First-principles data

- titanium at the Σ13 (320) symmetric tilt boundary about the [001] axis in fcc copper, substituting for Cu, 1.45 solute atoms per nm²: r²SCAN + Landauer transport (remark: this method missed its lab check on pure metals' clean boundaries; may not be converged) ΔγGB (specific resistance change from the clean GB) 0.227 fΩ m², Sharvin-corrected specific resistance 0.344 fΩ m², 1 − T̄ (T̄ = mean electron transmission probability) 28.6 %, conductance per area from the Landauer formula 0.8324 ×10¹⁵ S/m²